DFT results

TiF2* → TiF* + F* on N/Ti-terminated TiN(100) by rev-vdW-DF2 => breaking Ti-F bond distance at the TS 2.82 angstrom, rigid-slab imaginary frequency at the first-order saddle point, given as a positive number 40 cm⁻¹, Q_ads^TS (Bader, net) -0.05 e, zero-point vibrational energy correction to the forward reaction barrier -0.02 eV